According to PET-OMat-S (machine-learned potential), orthorhombic Mn-Co-Tl compound Mn₂Co₃Tl [No. 65] has a shear modulus (VRH average) of 65.75 GPa, a Hill-averaged Young's modulus of 171.7 GPa, a νH of 0.306, a longitudinal sound speed in the polycrystalline material of 4.774 km/s, an aggregate shear-wave velocity VS of 2.524 km/s and a Debye temperature from elastic constants of 355.7 K.
At the BEEF-vdW level, monoclinic mercury lead sulfide (HgPbS₂) [No. 8] (remark: doubtful) shows an average electron effective mass of 0.38 mₑ.
At the hybrid DFT (HSE06) level, Ba2HfS2Se2 [I4/mmm] shows an average electron effective mass of 0.27 mₑ.
At the WC level, trigonal Fe-Co-Ir compound Fe₂CoIr₆ [No. 162] shows a magnetic moment per atom of 0.69 μB per atom.